DFT results

Within DD-PBE0 on HSE06 geometries, a nearest-neighbor Vac_N–Ge_Ga pair in wurtzite GaN in P6_3mc, No. 186 (charge +1, spin 1/2, about C3v symmetry, nucleus: Ga with 4 N at 1.94 to 1.97 Å, 3.18 Å from the atom with the most spin, mean of 6 alike) (remark: the isotropic part lacks core polarization) is found to have an isotropic hyperfine parameter a(⁶⁹Ga) of -8.82 MHz and an anisotropic part (A∥ − a_iso)/2 of the ⁶⁹Ga hyperfine interaction of -0.36 MHz.